DFT results

- titanium tantalum niobium carbide (TiTaNbC3) (No. 107), (110) facet, 4.4 Å thick film: DFT-PBEsol (remark: doubtful: it includes the strain energy of another functional's geometry) surface energy per unit area 2.02 J m-2
- Au-Cu-In compound AuCuIn8 (No. 21), (010) facet, 12.2 Å thick film: DFT-PBE surface energy per unit area 0.39 J m-2
- hexagonal close-packed aluminum(10-10) slab, 9.8 Å thick film: PW91 (remark: doubtful: it includes the strain energy of another functional's geometry) surface energy per unit area 0.76 J m-2; vs expt.: Al (Fm-3m): mean surface energy 0.98 J/m² (solid-vapor surface)
- Cd2AsCl (P3m1), (11-20) surface, 8.8 Å film: MACE-MPA-0 (machine-learned potential) surface energy per unit area 0.05 J m-2
- B1 indium(III) nitride(110) slab, 9.8 Å thick film: revPBE+D3(BJ) (remark: doubtful: it includes the strain energy of another functional's geometry) surface energy per unit area 2.06 J m-2
- MnFeNi2 (P4/mmm), (110) surface, 3.7 Å film: DFT-PBEsol (remark: doubtful: it includes the strain energy of another functional's geometry) surface energy per unit area 2.75 J m-2
- ordered W0.5Mo0.5N(11-20) slab (No. 194), 4.3 Å thick film: PW91 (remark: doubtful: it includes the strain energy of another functional's geometry) surface energy per unit area 2.54 J m-2
- Cs2PdI6 (I4/mmm), (100) surface, 13.8 Å film: DFT (r2SCAN) surface energy per unit area 0.13 J m-2